First-principles data

Ti2Al2Hf2C5 (space group R-3m)
functional: GAM
N(E) within ~0.4 eV of E_F: 0.251 states/eV per atom

Ag3CuCo2Sn2 (space group R-3m)
functional: HSE06
N(E) within ~0.4 eV of E_F: 0.254 states/eV per atom

Ti5Co4Pd (space group P4/mmm)
functional: PBEsol
N(E) within ~0.4 eV of E_F: 1.140 states/eV per atom
spin polarisation near the Fermi level: 13.95 %
maximum site-projected spin moment: 0.745 Bohr magnetons

Cs2TcF6 (space group P-3m1), neutral F-site vacancy (V_F), periodic cell with 27 atoms
functional: r2SCAN
N(E) within ~0.4 eV of E_F: 0.944 states/eV per atom

La2PtPdP2 (space group P-6m2), S substituting for P (next to 3 Pd), 1 in 8
functional: MGGAC
N(E) within ~0.4 eV of E_F: 0.473 states/eV per atom

Co2FeSi (space group Fm-3m), Pt substituting for Co, 1 in 16
functional: r²SCAN+rVV10
N(E) within ~0.4 eV of E_F: 0.504 states/eV per atom
spin polarisation near the Fermi level: -45.52 %
net spin magnetization integrated over the cell: 48.01 Bohr magnetons
maximum site-projected spin moment: 3.152 Bohr magnetons

Ti7Cu3Al4 (space group P4mm)
functional: PBEsol
N(E) within ~0.4 eV of E_F: 0.952 states/eV per atom

Pd2Ag5 (space group C2/m)
functional: r2SCAN
N(E) within ~0.4 eV of E_F: 0.261 states/eV per atom

Fe2Pd5 (space group P-1), Al substitutional on Fe (Al_Fe), substituted fraction x = 1/8
functional: r2SCAN
N(E) within ~0.4 eV of E_F: 0.609 states/eV per atom
spin polarisation near the Fermi level: -55.05 %
net spin magnetization integrated over the cell: 28.63 Bohr magnetons
maximum site-projected spin moment: 3.508 Bohr magnetons

MoSi2-type Ti2Pd, Rh substitutional on Ti (Rh_Ti), substituted fraction x = 1/18
functional: MS-PBEl
N(E) within ~0.4 eV of E_F: 0.811 states/eV per atom

Ta2Nb2MoP5 (space group P-6m2), neutral Mo interstitial (Mo_i), periodic cell with 30 atoms
functional: N12
N(E) within ~0.4 eV of E_F: 0.433 states/eV per atom

LaNi2Al3 (space group P6/mmm)
functional: HISS
N(E) within ~0.4 eV of E_F: 0.455 states/eV per atom

A15 Ta3Au (space group Pm-3n)
functional: BEEF-vdW
N(E) within ~0.4 eV of E_F: 1.140 states/eV per atom

Sr3BiO6 (space group R-3), Fe substitutional on Bi (Fe_Bi), substituted fraction x = 1/4
functional: HSE06
N(E) within ~0.4 eV of E_F: 0.149 states/eV per atom
spin polarisation near the Fermi level: -94.78 %
net spin magnetization integrated over the cell: 7 Bohr magnetons
maximum site-projected spin moment: 2.551 Bohr magnetons

SrLa5In4 (space group P4/mmm), Cd substitutional on In (Cd_In) (site 2 of 2), substituted fraction x = 1/16
functional: optPBE-vdW
N(E) within ~0.4 eV of E_F: 1.147 states/eV per atom

Au4Cu5 (space group I4/mmm), Zn substitutional on Cu (Zn_Cu) (next to 6 Au and 6 Cu), substituted fraction x = 1/15
functional: r2SCAN
N(E) within ~0.4 eV of E_F: 0.244 states/eV per atom